{"formula": "bare monoclinic HfO2(-111) substrate", "case": "ordered monolayer of the carboxylic acid C7HF5O2 (R-COOH → RCOO* + H*, R = pentafluorophenyl, H* on a surface anion), areal density 3.44 nm⁻², 3-molecule supercell", "xc": "rev-vdW-DF2", "remark": "this kind of calculation missed its lab check", "monolayer thickness (from the uncoated surface's top atom to the molecules', not counting H) [Å]": 7.1}
{"formula": "bare Al(111) surface", "case": "ordered monolayer of the phosphonic acid C7H9O3P (R-PO(OH)2 → RPO3H* + ½ H2, R = benzyl), areal density 4.84 nm⁻², 2-molecule supercell", "xc": "rev-vdW-DF2", "remark": "this kind of calculation missed its lab check", "monolayer thickness (from the uncoated surface's top atom to the molecules', not counting H) [Å]": 8.3}
{"formula": "bare Re(0001)", "case": "ordered monolayer of the thiol C18H38S (R-SH → RS* + ½ H2, R = octadecyl), 3.81 molecules per nm², 1 per cell", "xc": "rev-vdW-DF2", "remark": "this kind of calculation missed its lab check", "monolayer thickness (from the uncoated surface's top atom to the molecules', not counting H) [Å]": 17.7}
{"formula": "bare Ga2O3(010) in its β phase", "case": "ordered monolayer of the sulfonic acid C18H38O3S (R-SO3H → RSO3* + H*, R = octadecyl, H* on a surface anion), areal density 1.46 nm⁻², 1-molecule supercell", "xc": "rev-vdW-DF2", "remark": "this kind of calculation missed its lab check", "monolayer thickness (from the uncoated surface's top atom to the molecules', not counting H) [Å]": 8.1}
{"formula": "uncoated GaN(10-10) substrate", "case": "ordered monolayer of the thiol C2H6S (R-SH → RS* + H*, R = ethyl, H* on a surface anion), areal density 4.06 nm⁻², 2-molecule supercell", "xc": "rev-vdW-DF2", "remark": "this kind of calculation missed its lab check", "monolayer thickness (from the uncoated surface's top atom to the molecules', not counting H) [Å]": 3.5}
{"formula": "bare tetragonal SrTiO3(001), TiO2-ended", "case": "ordered monolayer of the alcohol C18H38O (R-OH → RO* + H*, R = octadecyl, H* on a surface anion), areal density 4.95 nm⁻², 3-molecule supercell", "xc": "rev-vdW-DF2", "remark": "this kind of calculation missed its lab check; protons moved, so the layer isn't quite the equation's product", "monolayer thickness (from the uncoated surface's top atom to the molecules', not counting H) [Å]": 21.8}
{"formula": "bare Ru(0001)", "case": "ordered monolayer of the thiol C6HF5S (R-SH → RS* + ½ H2, R = pentafluorophenyl), 3.17 molecules per nm², 2 per cell", "xc": "rev-vdW-DF2", "remark": "this kind of calculation missed its lab check; a ring has leant over, and binds through its carbons", "monolayer thickness (from the uncoated surface's top atom to the molecules', not counting H) [Å]": 5.9}
{"formula": "bare Ir(111) surface", "case": "ordered monolayer of the thiol C11H22S (R-SH → RS* + ½ H2, R = undec-10-enyl), areal density 3.93 nm⁻², 1-molecule supercell", "xc": "rev-vdW-DF2", "remark": "this kind of calculation missed its lab check", "monolayer thickness (from the uncoated surface's top atom to the molecules', not counting H) [Å]": 11.4}
{"formula": "bare Co(0001) surface", "case": "ordered monolayer of the amine C10H6F17N (R-NH2 → RNH2*, R = 1H,1H,2H,2H-perfluorodecyl), areal density 3.81 nm⁻², 2-molecule supercell", "xc": "rev-vdW-DF2", "remark": "this kind of calculation missed its lab check", "monolayer thickness (from the uncoated surface's top atom to the molecules', not counting H) [Å]": 14.2}
{"formula": "uncoated ZrN(100) substrate", "case": "ordered monolayer of the thiol C8H18S (R-SH → RS* + ½ H2, R = octyl), areal density 3.18 nm⁻², 1-molecule supercell", "xc": "rev-vdW-DF2", "remark": "this kind of calculation missed its lab check", "monolayer thickness (from the uncoated surface's top atom to the molecules', not counting H) [Å]": 8.0}
{"formula": "bare Pt(111) surface", "case": "ordered monolayer of the alcohol C8H18O (R-OH → RO* + ½ H2, R = octyl), areal density 5 nm⁻², 1-molecule supercell", "xc": "rev-vdW-DF2", "remark": "this kind of calculation missed its lab check", "monolayer thickness (from the uncoated surface's top atom to the molecules', not counting H) [Å]": 10.3}
{"formula": "uncoated RuAl(110) substrate", "case": "ordered monolayer of C6H6O (R-OH → RO* + ½ H2, R = phenyl), areal density 3.99 nm⁻², 2-molecule supercell", "xc": "rev-vdW-DF2", "remark": "this kind of calculation missed its lab check; r2SCAN+rVV10's magnetism here may be an artefact", "monolayer thickness (from the uncoated surface's top atom to the molecules', not counting H) [Å]": 4.4}